crystal & space group & functional & remark & result \\
\hline
C16H12Ag2N8 & P-1 & r²SCAN+rVV10 & - & elastic shear modulus 6.1 GPa; tensile modulus 16.1 GPa; Poisson's ratio 0.33; D_calc 2.09 g/cm³; bulk modulus (K) 12.6 GPa; A^U 4.8 \\
Au1 Bi1 & P6_3/mmc, hexagonal & r²SCAN+rVV10 & metallic, and in good metals electrons carry most of the heat & K/μ 4.96; compressional wave velocity 2.94 km s⁻¹; sound velocity vT (shear mode) 1.17 km s⁻¹; Debye-averaged speed of sound 1.33 km s⁻¹; θD 135 K; minimum phonon thermal conductivity 0.34 W/m·K \\
Al2 La2 Ni15 & R-3m, rhombohedral & r²SCAN & - & mean Bader atomic volume of lanthanum 19.2 Å³; mean Bader atomic volume of nickel 13.0 Å³; mean Bader atomic volume of aluminum 7.4 Å³ \\
Rh8 Y3 Zn1 & R3m, rhombohedral & r²SCAN & - & 4d-projected electron count per Y site in the occupied bands 2.0; Y 4d-band center vs. EF (occupied states) -2.55 eV; 4d-projected electron count per Rh site in the occupied bands 8.3; Rh 4d-band center vs. EF (occupied states) -2.54 eV; 3d-projected electron count per Zn site in the occupied bands 10; Zn 3d-band center vs. EF (occupied states) -7.26 eV \\
thulium nickel borocarbide & I4/mmm, tetragonal & r²SCAN & - & elastic modulus c11 308 GPa; elastic modulus c12 167 GPa; elastic modulus c13 140 GPa; elastic modulus c33 312 GPa; elastic modulus c44 63.5 GPa; elastic modulus c66 153 GPa \\
Si4 Ti2 Y1 & Immm, orthorhombic & r²SCAN & - & real part of the dielectric function at 633 nm -1.3; imaginary relative permittivity (2nk) at 633 nm 19 \\
C12H12B2N4 & P2_1/c, monoclinic & r²SCAN+rVV10 & - & minimum H–N interatomic distance 1.01 Å; minimum C–H interatomic distance 1.08 Å; minimum C–N interatomic distance 1.38 Å; minimum B–N interatomic distance 1.44 Å \\
Ir7 La2 & R-3m, rhombohedral & r²SCAN & - & spectral reflectance R(λ) at 450 nm 59 %; spectral reflectance R(λ) at 550 nm 65 %; spectral reflectance R(λ) at 633 nm 65 %; spectral reflectance R(λ) at 650 nm 65 % \\
Ba1 Sn1 Te2 & P2_1/c, monoclinic & r²SCAN+rVV10 & - & average Ba Bader charge 1.40 e; average Sn Bader charge 0.56 e; average Te Bader charge -0.98 e \\
Al1 Ge1 La4 & F-43m, cubic & r²SCAN & - & spontaneous magnetization 0.11 T; degree of spin polarisation at the Fermi energy 17 % \\
Ge2 Pd1 Pt1 & Pmc2_1, orthorhombic & r²SCAN & - & ε2^inter(3 eV) 15; ε2^inter(5 eV) 10 \\
F9 K1 Rb3 Zn2 & P-3m1, trigonal & HSE06 & - & size of the largest magnetic moment inside any zinc atomic sphere 0.14 μB; size of the largest magnetic moment inside any fluorine atomic sphere 0.10 μB \\